DFT results

| Formula | System | Method | Remark | Stable charge with the Fermi level at the VBM of amorphous InGa3Zn2O8 [e] | Stable charge with the Fermi level at the CBM of amorphous InGa3Zn2O8 [e] |
|---|---|---|---|---|---|
| interstitial O atom in the vicinity of the a-Al2O3/a-InGa3Zn2O8 interface | 2.2 Å inside amorphous InGa3Zn2O8 from interface 1, 1×Al + 1×In + 1×Zn bonding in charge state +2, 2×Al + 1×Ga + 1×Zn in charge state -2 | HISS | one site in one model; shallow levels aren't counted; includes a wider rearrangement of the stack; the defect moves or rebonds away from this site; its depth differs with its charge | 2 | -2 |
| In_Hf point defect close to the interface of amorphous HfO2 on amorphous InGa3Zn2O8 | 2.2 Å from interface 2 in a-HfO2, coordinated by 6 O | HSE06 | one site in one model; shallow levels aren't counted | 1 | -1 |